## ordered SnS1.5Se0.5 [P-1], neutral S_Sn (site 3 of 3), 24-atom cell, from the pure elements
PET-OMat-S+D3(BJ) (machine-learned potential) results
formation energy E_f: 2.8 eV

## ZrTiVN3 [P3m1], neutral Va_N (next to 3 Ti and 3 V), 24-atom cell, from the pure elements
MACE-MPA-0 (machine-learned potential) results
formation energy E_f: 2.2 eV

## tin monocarbide [P63mc], neutral Va_C (site 2 of 3), 36-atom cell, Sn-rich
MACE-MPA-0 (machine-learned potential) results
formation energy E_f: 1.3 eV

## 4H-germanium, neutral Va_Ge (site 1 of 2), 32-atom cell, from the pure elements
r²SCAN results
remark: doubtful: it includes the strain energy of another functional's geometry
formation energy E_f: 2.8 eV

## Mo2Se3Te [Pmm2], neutral Se vacancy (site 3 of 3), 24-atom cell, from the pure elements
PET-OMat-S+D3(BJ) (machine-learned potential) results
formation energy E_f: 3.4 eV

## Ba3N [P-31m], neutral Va_Ba, 24-atom cell, Ba-rich
PBEsol results
formation energy E_f: 1.0 eV

## Se [P3121], neutral Se interstitial, under -0.8% of biaxial strain in the (0001) plane, 27-atom cell, from the pure elements
SCAN results
remark: doubtful: it includes the strain energy of another functional's geometry
formation energy E_f: 1.9 eV

## BaAlBO3F2 [P-62c], neutral Va_Al, 48-atom cell, from the pure elements
r²SCAN results
formation energy E_f: 12.9 eV

## AlBN2 [P-4m2], neutral Va_N, under -1.2% of biaxial strain in the (001) plane, 64-atom cell, from the pure elements
MACE-MPA-0+D3(BJ) (machine-learned potential) results
formation energy E_f: 4.4 eV

## ordered Mg0.5Zn0.5O [P-4m2], neutral Va_Zn, 32-atom cell, from the pure elements
optB88-vdW results
remark: doubtful: it includes the strain energy of another functional's geometry
formation energy E_f: 6.7 eV

## ordered Mg0.5Hg0.25Zn0.25O [Amm2], neutral Zn_Hg, 32-atom cell, from the pure elements
WC results
remark: doubtful: it includes the strain energy of another functional's geometry
formation energy E_f: -2.2 eV

## LiAg2Ga [Fm-3m], neutral Li_Ga, 32-atom cell, from the pure elements
PBE results
remark: doubtful: it includes the strain energy of another functional's geometry
formation energy E_f: 0.0 eV

## TiRuO4 [P-421m], neutral Va_Ru, 24-atom cell, from the pure elements
AM05 results
remark: doubtful: it includes the strain energy of another functional's geometry
formation energy E_f: 4.1 eV

## AlB2-type hafnium diboride [P6/mmm], neutral H_i, 24-atom cell, Hf-rich
MS2 results
remark: doubtful: it includes the strain energy of another functional's geometry
formation energy E_f: 1.8 eV

## InGaO3 [Cm], neutral Va_Ga (4-fold site), 30-atom cell, from the pure elements
r²SCAN+rVV10 results
remark: doubtful: it includes the strain energy of another functional's geometry
formation energy E_f: 9.3 eV

## HfMoN2 [P-6m2], neutral Va_N (next to 2 Hf and 3 Mo), 32-atom cell, from the pure elements
LDA results
remark: doubtful: it includes the strain energy of another functional's geometry
formation energy E_f: 2.4 eV

## Pb3Se2Te [Immm], neutral Se_Pb (site 1 of 2), 30-atom cell, from the pure elements
PBEsol results
remark: doubtful
formation energy E_f: 1.7 eV

## SnSi2Ge3 [P3m1], neutral Sn interstitial, 24-atom cell, from the pure elements
PBE results
formation energy E_f: 3.3 eV

## Pt5Rh3 [I4/mmm], neutral Pt vacancy (next to 8 Pt and 4 Rh), under -0.5% of biaxial strain in the (001) plane, 32-atom cell, Rh-rich
PBEsol results
formation energy E_f: 1.1 eV

## Ta2Nb3N5 [P-6m2], neutral Nb-on-Ta antisite, 40-atom cell, from the pure elements
r²SCAN+SOC results
remark: doubtful: it includes the strain energy of another functional's geometry
formation energy E_f: 0.0 eV

## tetratantalum hafnium pentacarbide [C2/m], neutral Va_C (next to 6 Ta), 30-atom cell, from the pure elements
SevenNet-l3i5 (machine-learned potential) results
formation energy E_f: 0.8 eV

## MoWTe4 [P-1], neutral Te vacancy (site 3 of 4), 24-atom cell, from the pure elements
rVV10 results
formation energy E_f: 2.7 eV

## CoNiSi4 [P4/mmm], neutral Si-on-Ni antisite, 24-atom cell, from the pure elements
MACE-MPA-0 (machine-learned potential) results
formation energy E_f: 2.9 eV

## BiSb3Te6 [Cm], neutral Sb vacancy (site 2 of 3), 30-atom cell, from the pure elements
PBE+D3(BJ) results
formation energy E_f: 1.7 eV